First-principles data

Q: What does r²SCAN give for Ge replacing As at a full screw dislocation in GaAs (gallium(III) arsenide) (space group F-43m, No. 216) (Burgers vector 1/2⟨110⟩, line along ⟨110⟩, core structure: glide set, reconstructed with a double period, one defect per 16.0 Å of line) (remark: not checked against measurements)?
A: The ε(+1/-1) − E<sub>VBM</sub>,bulk at the core is 0.19 eV.